Simulation summary

r²SCAN+rVV10 run on MoRuNi2 (space group I-4m2) finished: cell volume per atom = 12 Å3/atom